First-principles data

| Formula | System | Theory | Remark | Result |
|---|---|---|---|---|
| InGaZnO4 in the amorphous state | hydroxyl's H at interstitial H (charge +1) | r2SCAN | such values missed their lab check, which had only other elements; a learned potential made the glass; some sites aren't minima in HSE06; some sites include a lasting rearrangement of the glass | avg. absolute ²H QCC (C_Q, 11 sites, attached O bonded to 1 In + 2 Zn) 0.237 MHz |
| amorphous SiO2 with 4.1 OH/nm² | reaction [C8H11O2Si]* + Mo(CO)6 → [C8H11O2Si]Mo(CO)5* + CO at a full inhibitor layer of trimethoxy(phenyl)silane (bound by SiPh(OMe)3 + H* → SiC8H11O2* + CH4O; 2.1 per nm²), 10 Pa gas pressure, 1.45 nm² cell | transition-state theory on ωB97M-V//r2SCAN+rVV10 | not checked against measurements; one patch of a glass that a learned potential made; the slab has a lower form; with estimated vibrations | Arrhenius E_a of the reaction from the adsorbed state at 250 °C 1.16 eV; common logarithm of the forward reaction rate coefficient (per second, from the adsorbed state) at 250 °C 1.9; base-10 logarithm of the reverse rate coefficient in s⁻¹ at 250 °C 7.1; Arrhenius-form activation energy for release of the gaseous product from the surface at 250 °C 0.16 eV; base-10 logarithm of the product desorption rate constant in s⁻¹ at 250 °C 12.0; base-10 logarithm of the reactive sticking coefficient, 250 °C -9.3 |